DFT results

* Y2In in P63/mmc, -1.2% uniaxial strain along [1-100]: PET-OMat-S (machine-learned potential) E(ε) − E(0) 0.736 meV/atom, uniaxial stress (tension positive) -0.717 GPa
* orthorhombic Mg2Pd2Al in No. 71, uniaxial [001] strain of +1%: PET-OMAD-S (machine-learned potential) cell volume per atom 17.3 Å3/atom